YCuSnS3 in P21/m, #11, electrons in the conduction band by r2SCAN with spin–orbit coupling -> maximum power factor divided by relaxation time at 300 K 10 ×10¹⁰ W/(m K² s), maximum power factor divided by relaxation time at 600 K 27 ×10¹⁰ W/(m K² s), maximum power factor divided by relaxation time at 900 K 43 ×10¹⁰ W/(m K² s)
AgCd2AlO4 in I-42m, #121, electrons in the conduction band by r2SCAN with spin–orbit coupling (remark: The undoped crystal's own electrons and holes change the coefficient by 10 μV/K or more up to 10¹⁸ per cm³ at 300 K, up to 10¹⁹ at 600 K and up to 10¹⁹ at 900 K, and the second set's often at heavier doping and lower temperature too. Those values hang on the gap, and on giving electrons and holes the same relaxation time. r2SCAN usually makes a gap too narrow. HSE06 gives these bands a gap of 1.34 eV) -> maximum power factor divided by relaxation time at 300 K 1.9 ×10¹⁰ W/(m K² s), maximum power factor divided by relaxation time at 600 K 5.2 ×10¹⁰ W/(m K² s), maximum power factor divided by relaxation time at 900 K 9.1 ×10¹⁰ W/(m K² s)